Simulation summary

compound  space group  system  functional  result
Al4NP2Sb  No. 38  62% unlike-species pairs, Pm ordering  AM05  density of electronic states g(E) within roughly 0.4 eV on either side of the Fermi level 0.153 states/eV per atom
tungsten titanium tin sulfide (WTiSn2S8)  No. 12  -  WC  density of electronic states g(E) within roughly 0.4 eV on either side of the Fermi level 0.427 states/eV per atom
tantalum tungsten selenide (TaWSe5)  No. 15  -  PBEsol  density of electronic states g(E) within roughly 0.4 eV on either side of the Fermi level 0.627 states/eV per atom
Zr3PtPdNiAl3  No. 190  -  TPSS  density of electronic states g(E) within roughly 0.4 eV on either side of the Fermi level 0.500 states/eV per atom
tantalum niobium molybdenum phosphide (Ta2Nb2MoP5)  No. 187  0% unlike-species pairs, P-6m2 ordering  MS1  density of electronic states g(E) within roughly 0.4 eV on either side of the Fermi level 0.289 states/eV per atom
Zr2Pt2Se5Te3  No. 156  -1.2% biaxial strain parallel to (0001)  r2SCAN+D3(BJ)  density of electronic states g(E) within roughly 0.4 eV on either side of the Fermi level 0.265 states/eV per atom; E_strain 3.238 meV/atom; mean biaxial stress (tension positive) -1.749 GPa
Ta8SeS3  No. 107  at 6 GPa  LDA (VWN)  density of electronic states g(E) within roughly 0.4 eV on either side of the Fermi level 0.505 states/eV per atom
cadmium zirconium carbide (CdZr3C2)  No. 194  -  LDA  density of electronic states g(E) within roughly 0.4 eV on either side of the Fermi level 0.508 states/eV per atom
Co2Ni3Si10  Immm  +2.4% biaxial strain in the (001) plane  PBEsol  density of electronic states g(E) within roughly 0.4 eV on either side of the Fermi level 0.202 states/eV per atom; E_strain 14.23 meV/atom; mean biaxial stress (tension positive) 7.104 GPa
LaIn2 intermetallic  No. 65  -  HSE06  density of electronic states g(E) within roughly 0.4 eV on either side of the Fermi level 0.445 states/eV per atom
palladium gold telluride (Pd2AuTe6)  No. 162  33% unlike-species pairs, P-31m ordering  r2SCAN+SOC  density of electronic states g(E) within roughly 0.4 eV on either side of the Fermi level 0.518 states/eV per atom
VMo3S7Se  Cm  -  r2SCAN  density of electronic states g(E) within roughly 0.4 eV on either side of the Fermi level 0.283 states/eV per atom
CrPt6Au intermetallic  No. 123  spins antiparallel between neighbouring (100) planes  r2SCAN  density of electronic states g(E) within roughly 0.4 eV on either side of the Fermi level 0.986 states/eV per atom; largest atomic spin magnetic moment 3.077 μ_B
Hf4MoSi3C8  No. 156  -  PBEsol  density of electronic states g(E) within roughly 0.4 eV on either side of the Fermi level 0.244 states/eV per atom
cobalt zinc boride (Co3Zn2B2)  No. 65  FM state  optB88-vdW  density of electronic states g(E) within roughly 0.4 eV on either side of the Fermi level 0.766 states/eV per atom; spin polarisation in the vicinity of the Fermi level -24.84 %; largest atomic spin magnetic moment 0.658 μ_B
Sn5Pb4Si3  P3m1  -  PBEsol  density of electronic states g(E) within roughly 0.4 eV on either side of the Fermi level 0.240 states/eV per atom